DFT results

| formula | symmetry | case | method | result |
|---|---|---|---|---|
| EuRuRhGe2 | I-4m2 | 151Eu Mössbauer spectrum | r2SCAN | isomer shift against EuF3 (Eu) -7.8 mm/s; quadrupole coupling (Eu) -18.11 mm/s; field gradient Vzz (Eu) -14.4 ×10²¹ V/m²; field gradient's asymmetry (Eu) 0.00 |
| YSc6Mg | No. 187 | - | r2SCAN | magnetisation 0.30 T; spin polarisation at Fermi level 11 % |
| CaLaZn2Ga2 | P-3m1 | - | r2SCAN | states at the Fermi level per eV per atom of its element (Ca 3d) 0.31; states at the Fermi level per eV per atom of its element (La 5d) 0.93; states at the Fermi level per eV per atom of its element (La 4f) 0.077; states at the Fermi level per eV per atom of its element (Zn 3d) 0.013; states at the Fermi level per eV per atom of its element (Ga 4s) 0.009; states at the Fermi level per eV per atom of its element (Ga 4p) 0.54 |
| YSe2Cl2 | C2/m | - | HSE06 | computed least direct gap 1.76 eV; computed band gap with spin-orbit coupling 1.63 eV |